Calculated properties

Crystal, Symmetry, System, Method, Result
trigonal CaSr5As4, P-3m1, -, PET-MAD-S 1.6 (machine-learned potential), ΔE_f -1.32 eV atom⁻¹
tetragonal In2Al3Sb5, I-4m2, -, r2SCAN, CBM effective mass 0.07 m0
tetragonal Cs2GeF2Cl4, I4/mmm, at 2 GPa, HISS, theoretical E_gap 4.95 eV
trigonal BaMgSbH, P3m1, -, PET-OMat-S (machine-learned potential), arithmetic mean of the Voigt and Reuss shear moduli 23.92 GPa; modulus of elasticity (Hill average) 57.56 GPa; C11 81.52 GPa; C12 27.43 GPa; C13 17.05 GPa; C33 34.66 GPa
monoclinic CdHg4Se2STe2, Cm, -, SevenNet-l3i5 (machine-learned potential), atomic volume 32.2 Å^3/atom
tetragonal Fe2Ni3Cu, P4/mmm, -, r2SCAN, ΔE_f -0.05 eV atom⁻¹
rhombohedral RhAl3S6, R-3, +0.8% uniaxial strain along [0001], r2SCAN, atomic volume 17.6 Å^3/atom
Sc4Se3STe2, C2, -, HISS, "theoretical direct gap E_g,dir 2.303 eV; directionally averaged hole effective mass (harmonic mean) 0.274 m0"